First-principles data

r2SCAN+U gives trigonal Fe2ScF9 (P-3m1) a shear modulus of 49 GPa and an elastic modulus of 127 GPa.
r2SCAN+U gives orthorhombic MgCd2FeSn2O8 (P2221) a largest atomic magnetic moment of 3.48 μ_B, a saturation magnetization of 0.00 T and an E(lowest non-FM order) − E(FM) of -2 meV per magnetic atom.
DFT (r2SCAN) predicts that monoclinic YHf3N5 (Cm) has a mass per unit volume of 9.51 g/cm3, an E_compound − E_competing phases of 37 meV atom⁻¹ and a cohesion energy of 7.12 eV per atom.
r2SCAN+rVV10 gives orthorhombic CsRb2AuPb2Sn2 (Pmmn) a B_0 of 17 GPa.
r2SCAN+U gives C-type iron(III) metaphosphate a largest atomic magnetic moment of 4.11 μ_B, a saturation magnetization of 0.00 T and an E(lowest non-FM order) − E(FM) of -4 meV per magnetic atom.
DFT (r2SCAN) gives monoclinic NbMnAuSnSi (P21/m) a mass per unit volume of 9.41 g/cm3, an E_compound − E_competing phases of 183 meV atom⁻¹, a cohesion energy of 4.44 eV per atom and an electronic DOS g(E_F) of 0.48 per eV per atom.
DFT (r2SCAN) gives FeCuSn (F-43m) a ΔH_f of 0.26 eV per atom.
DFT (r2SCAN) gives rhombohedral RbSiB3 (R-3m) a magnetization M of 0.00 μB per atom.
r2SCAN+rVV10 predicts that monoclinic AgTiNbO5 (Cm) has a magnetization M of 0.00 μB per atom.
r2SCAN+rVV10 predicts that orthorhombic BiIrO3 (Cmcm) has a mass per unit volume of 12.20 g/cm3, an E_compound − E_competing phases of 93 meV atom⁻¹ and a cohesion energy of 4.77 eV per atom.
DFT (r2SCAN) gives trigonal Co3Pd3C (P31m) (remark: the magnetic order is undecided) a largest atomic magnetic moment of 1.75 μ_B, a saturation magnetization of 0.73 T, a magnitude of the spin polarization at the Fermi level of 37 % and an E(lowest non-FM order) − E(FM) of 2 meV per magnetic atom.
DFT (r2SCAN) predicts that ErFeZn2 (P-3m1) (remark: 4f moments left out; the magnetic order is undecided) has a magnetization M of 0.65 μB per atom.
r2SCAN+rVV10 predicts that monoclinic Sn2SbO6 (C2) has a ΔH_f of -1.81 eV per atom.
r2SCAN+rVV10 gives Ru2Ag3As5 (Cm) a magnetization M of 0.00 μB per atom.
DFT (r2SCAN) gives orthorhombic PdAgGa2 (Pmc21) a magnetization M of 0.00 μB per atom.
DFT (r2SCAN) gives rhombohedral CaLa2IrO6 (R-3) a mass per unit volume of 7.31 g/cm3, an E_compound − E_competing phases of 35 meV atom⁻¹ and a cohesion energy of 6.19 eV per atom.